Simulation summary

CdGeIn2O5 in P3m1; r²SCAN+rVV10; electron band mass: 0.22 m_e
intermetallic Nb2Ir2GaBi in I-42d; MACE-MPA-0 (machine-learned potential) (remark: without LO-TO splitting); highest phonon wavenumber at q = 0 (without LO–TO splitting): 199 cm-1
intermetallic Ti2FeIr in P4/mmm; r²SCAN+SOC; D(E) averaged from about 0.2 eV below to about 0.2 eV above EF: 0.502 states/eV per atom; maximum site-projected spin moment: 1.592 μB; largest absolute orbital contribution to an atom's magnetic moment: 0.020 μB
lead aluminum niobium oxide Pb2AlNbO6 in Fm-3m, [110] axis strained uniaxially by -1.2%; DFT-LDA; calculated electronic band gap: 2.44 eV